DFT results

According to HSE06+D3(BJ), Hf₂PtSe₈Sn (#10) (uniaxial [100] strain of -2.4%) has a mean atomic volume of 23.0 A^3/atom.

According to DFT-PBEsol, BaLa₂O₆Sn (#146) has an arithmetic mean of the Voigt and Reuss shear moduli of 34.33 GPa, a Hill-averaged Young's modulus of 92.49 GPa, an elastic modulus C11 of 190.5 GPa, an elastic modulus C12 of 114.2 GPa and an elastic modulus C13 of 70.64 GPa.

According to DFT (LDA), CsH₆KRbRh (#156) has an electron band mass of 0.59 m0.

At the r²SCAN+rVV10 level, O₃SnTi (#11) shows a mean atomic volume of 14.0 A^3/atom.

According to DFT-PBEsol, Pt8Co2ZnHg (I4/mmm) has an elastic modulus C13 of 193.9 GPa, an elastic modulus C33 of 321.8 GPa, an elastic modulus C44 of 78.74 GPa, a largest local spin magnetic moment μ_spin of 2.000 μB, a Hill-averaged Poisson ratio of 0.351 and a polycrystalline longitudinal sound velocity of 4.332 km s⁻¹.

According to hybrid DFT (HSE06), Ga₂SSeTe (#9) (remark: doubtful: it includes the strain energy of another functional's geometry) has an energy relative to the composition-weighted average of Ga₂Se₂Te and Ga₂S₂Te in their I41md forms of 0.679 meV per atom.

According to GW (G0W0@r²SCAN), SnSi3 (Pmmn) (-1.5% biaxial strain in the (010) plane) has a computed band-gap energy of 0.76 eV.

According to vdW-DF3-opt2, Ag₂CaCl₆Sn (#146) has an E_form of -1.35 eV/atom.